DFT results

Q: What does GGA-PBEsol give for HfAg2MgSe4 [I-4]?
A: The elastic constant C13 is 48.95 GPa, the elastic constant C33 is 63.21 GPa, the elastic constant C44 is 11.59 GPa, the Poisson's ratio (Hill average) is 0.414, the longitudinal speed of sound in a polycrystal is 3.384 km/s and the transverse speed of sound in a polycrystal is 1.296 km/s.

Q: What does GGA-PBEsol give for MnRuLaSi2 [I-4m2]?
A: The elastic constant C13 is 97.31 GPa, the elastic constant C33 is 173.1 GPa, the elastic constant C44 is 91.61 GPa, the largest spin moment on one atom is 2.519 μB, the magnetocrystalline anisotropy (positive for an easy axis) is 0.258 meV/atom and the magnetocrystalline anisotropy per volume (positive for an easy axis) is 2.429 MJ/m³.

Q: What does rVV10 give for Al3N2As [R32]?
A: The elastic constant C13 is 8.94 GPa, the elastic constant C33 is 21.89 GPa, the elastic constant C44 is 0.36 GPa and the Poisson's ratio (Hill average) is 0.328.

Task: estimate the WC result for Al2ZnTa [I4/mmm].
Answer: elastic constant C13 66.35 GPa, elastic constant C33 265.6 GPa, elastic constant C44 102.4 GPa, Poisson's ratio (Hill average) 0.226, longitudinal speed of sound in a polycrystal 5.693 km/s and transverse speed of sound in a polycrystal 3.386 km/s